{"formula": "Ti6PdPt", "sg": "#200", "xc": "DFT-LDA", "remark": "doubtful: it includes the strain energy of another functional's geometry", "formation energy per atom [eV/atom]": -0.53}
{"formula": "ordered Cd0.25Hg0.75Te", "sg": "#121", "xc": "r2SCAN+rVV10", "formation energy per atom [eV/atom]": -0.24}